Simulation summary

[GGA-PBE] monoclinic NaBiZr2O6 (sodium bismuth zirconium oxide) in C2/m: ΔH_f = -2.52 eV per atom
[GGA-PBE] PdAu2 in I4/mmm: ΔH_f = -0.07 eV per atom
[MACE-MPA-0 (machine-learned potential)] FePt2Ni in Pmmm: ΔH_f = -0.20 eV per atom
[GGA-PBEsol] monoclinic Rb2N2O3SeS2 in Pm: ΔH_f = -0.51 eV per atom